First-principles data

reaction W((CH3)3CN)(N(CH3)2)* → W(N(CH3)2)* + (CH3)3CN* on Si-terminated tetragonal WSi2(112) / RPBE//rev-vdW-DF2 (remark: this method puts whole depositions too far uphill) / energy of reaction with all species adsorbed separately 0.41 eV
α-quartz silicon(IV) oxide (space group P3_221), Fe-for-Si substitution, charge -2, spin 2, about C2 symmetry, nucleus: O with 1 Si at 1.55 Å and 1 Fe at 1.95 Å, 1.95 Å from the atom with the most spin, mean of 2 alike / HSE06 / isotropic hyperfine parameter a for ¹⁷O -9.64 MHz / ¹⁷O dipolar hyperfine coupling T (A∥ = a_iso + 2T) -1.21 MHz / ¹⁷O quadrupolar coupling constant C_Q -2.72 MHz / electric field gradient asymmetry parameter 0.52 / net unpaired spin inside the atomic Voronoi polyhedron 0.063 electrons / s-orbital spin population in the atom's PAW sphere 0.004 electrons